Calculated properties

Formula	Space group	Functional	Result
AcCl$_{3}$	P6$_{3}$/m	r²SCAN	magnetic moment per atom 0.00 μB/atom
Al$_{4}$Y	Cmmm	r²SCAN	theoretical density 3.39 g/cm^3; E$_{coh}$ 3.97 eV/atom; total DOS at the Fermi energy 0.358 per eV per atom